First-principles data

Compound & Symmetry & System & Method & Remark & Result \\
\hline
θ-Al2O3 & C2/m, No. 12 & N_{O}–Va_{Al} complex, charge +3, spin 1/2, on the Al site with 4 O at a mean 1.77 Å and the O site with 3 Al at a mean 1.83 Å, about Cs symmetry, nucleus: O with 3 Al at 1.76 to 1.86 Å, 2.99 Å from the atom with the most spin, mean of 2 alike & r2SCAN on HSE06 geometries & in a test radical the isotropic part was over 25% off the all-electron value & ¹⁷O A_iso -4.60 MHz; ¹⁷O anisotropic HFCC A_aniso (A∥ = A_iso + 2A_aniso) -1.66 MHz \\
ordered Hf0.5Zr0.5O2 & Pc, No. 7 & Ta_{Hf}–Y_{Zr} complex, polar orthorhombic phase, Hf and Zr in alternate (001) planes, charge -1, spin 1/2, about C1 symmetry, nucleus: O with 1 Ta at 2.09 Å, 2 Zr at 2.13 to 2.25 Å and 1 Hf at 2.28 Å, 2.09 Å from the atom with the most spin & DD-PBE0 on HSE06 geometries & - & ¹⁷O A_iso 2.05 MHz; ¹⁷O anisotropic HFCC A_aniso (A∥ = A_iso + 2A_aniso) -2.64 MHz; eQV_zz/h at the ¹⁷O nucleus -1.56 MHz; spin density integrated over the atom's Voronoi cell 0.025 electrons \\
monoclinic HfO2 & P21/c & W on Hf's site next to interstitial H, charge +1, spin 1, about C1 symmetry, nucleus: O with 1 W at 2.12 Å and 3 Hf at 2.15 to 2.27 Å, 2.12 Å from the atom with the most spin & DFT-HSE06 & - & ¹⁷O A_iso -0.53 MHz; ¹⁷O anisotropic HFCC A_aniso (A∥ = A_iso + 2A_aniso) -2.78 MHz; eQV_zz/h at the ¹⁷O nucleus -1.84 MHz; asymmetry parameter η 0.39; spin density integrated over the atom's Voronoi cell 0.059 electrons; integrated p spin density inside the atomic PAW sphere 0.017 electrons \\
monoclinic Ga2O3 & - & F_{O}–Fe_{Ga} complex, charge 0, spin 2, on the O site with 3 Ga at a mean 1.91 Å and the Ga site with 6 O at a mean 2.00 Å, about C1 symmetry, nucleus: O with 3 Ga at 1.84 to 2.03 Å and 1 Fe at 2.13 Å, 2.13 Å from the atom with the most spin & DFT-HSE06 & - & ¹⁷O A_iso -10.8 MHz; ¹⁷O anisotropic HFCC A_aniso (A∥ = A_iso + 2A_aniso) -2.15 MHz; spin density integrated over the atom's Voronoi cell 0.042 electrons; atomic s spin population ρ_s (PAW sphere) 0.005 electrons; integrated p spin density inside the atomic PAW sphere 0.029 electrons \\
hafnon (HfSiO4) & - & F_{O}–Va_{Hf} complex, charge 0, spin 1/2, about C1 symmetry, nucleus: O with 1 Si at 1.63 Å and 2 Hf at 2.11 to 2.28 Å, 2.82 Å from the atom with the most spin & DFT-HSE06 & this charge is never the stable one & ¹⁷O A_iso -4.33 MHz; ¹⁷O anisotropic HFCC A_aniso (A∥ = A_iso + 2A_aniso) -4.13 MHz; eQV_zz/h at the ¹⁷O nucleus 3.07 MHz; asymmetry parameter η 0.86; spin density integrated over the atom's Voronoi cell 0.021 electrons; atomic s spin population ρ_s (PAW sphere) 0.001 electrons \\
α-quartz SiO2 & P3221 & Re on Si's site, charge +1, spin 1, about C2 symmetry, nucleus: O with 2 Si at 1.60 to 1.62 Å, 3.52 Å from the atom with the most spin, mean of 2 alike & DD-PBE0 on HSE06 geometries & - & ¹⁷O A_iso -0.22 MHz; ¹⁷O anisotropic HFCC A_aniso (A∥ = A_iso + 2A_aniso) -0.27 MHz; eQV_zz/h at the ¹⁷O nucleus -5.34 MHz; spin density integrated over the atom's Voronoi cell 0.001 electrons \\
cubic Y2O3 & Ia-3 & Al on Y's site next to Hf on Y's site, charge 0, spin 1/2, on the Y site with 6 O at a mean 2.28 Å and the Y site with 6 O at a mean 2.28 Å, about C1 symmetry, nucleus: O with 1 Hf at 2.08 Å and 3 Y at 2.27 to 2.33 Å, 4.16 Å from the atom with the most spin & r2SCAN on HSE06 geometries & in a test radical the isotropic part was over 25% off the all-electron value & ¹⁷O A_iso -16.2 MHz; ¹⁷O anisotropic HFCC A_aniso (A∥ = A_iso + 2A_aniso) -2.72 MHz \\
monoclinic ZrO2 & P21/c & S on O's site, charge +3, spin 1/2, on the O site with 3 Zr at a mean 2.09 Å, about C1 symmetry, nucleus: O with 4 Zr at 2.07 to 2.30 Å, 2.61 Å from the atom with the most spin & DFT-HSE06 & this charge is never the stable one & ¹⁷O A_iso -4.84 MHz; ¹⁷O anisotropic HFCC A_aniso (A∥ = A_iso + 2A_aniso) -2.59 MHz; eQV_zz/h at the ¹⁷O nucleus -1.32 MHz; asymmetry parameter η 0.44; spin density integrated over the atom's Voronoi cell 0.015 electrons; atomic s spin population ρ_s (PAW sphere) 0.001 electrons \\
MgO & Fm-3m & Ga on Mg's site next to Sc on Mg's site, charge -1, spin 1/2, about C2v symmetry, nucleus: O with 5 Mg at 2.03 to 2.13 Å and 1 Sc at 2.20 Å, 2.2 Å from the atom with the most spin, mean of 2 alike & DD-PBE0 on HSE06 geometries & - & ¹⁷O A_iso -1.77 MHz; ¹⁷O anisotropic HFCC A_aniso (A∥ = A_iso + 2A_aniso) -4.69 MHz; spin density integrated over the atom's Voronoi cell 0.040 electrons \\
wurtzite ZnO & P63mc, No. 186 & Mo_{Zn} defect, charge +2, spin 1, about C3v symmetry, nucleus: O with 3 Zn at 2.03 Å and 1 Mo at 2.08 Å, 2.08 Å from the atom with the most spin & DD-PBE0 on HSE06 geometries & - & ¹⁷O A_iso -0.08 MHz; ¹⁷O anisotropic HFCC A_aniso (A∥ = A_iso + 2A_aniso) 3.16 MHz; eQV_zz/h at the ¹⁷O nucleus -1.13 MHz; spin density integrated over the atom's Voronoi cell 0.084 electrons \\
hexagonal GeO2 & - & Mg_{Ge} defect, charge +1, spin 3/2, about C2 symmetry, nucleus: O with 1 Ge at 1.75 Å and 1 Mg at 1.90 Å, 3.06 Å from the atom with the most spin, mean of 2 alike & PBEsol on HSE06 geometries & a lower, rearranged state exists; the ground state is unsure & ¹⁷O A_iso -4.85 MHz; ¹⁷O anisotropic HFCC A_aniso (A∥ = A_iso + 2A_aniso) -21.4 MHz; eQV_zz/h at the ¹⁷O nucleus 6.80 MHz; spin density integrated over the atom's Voronoi cell 0.480 electrons \\
bixbyite In2O3 & Ia-3, No. 206 & Cd_{In} defect, charge 0, spin 1/2, on the In site with 6 O at a mean 2.19 Å, about C2 symmetry, nucleus: O with 1 Cd at 2.14 Å and 3 In at 2.19 to 2.24 Å, with the most spin, mean of 2 alike & DFT-HSE06 & - & ¹⁷O A_iso -29.7 MHz; ¹⁷O anisotropic HFCC A_aniso (A∥ = A_iso + 2A_aniso) -41.4 MHz; eQV_zz/h at the ¹⁷O nucleus -5.18 MHz; asymmetry parameter η 0.34; spin density integrated over the atom's Voronoi cell 0.251 electrons; atomic s spin population ρ_s (PAW sphere) 0.006 electrons \\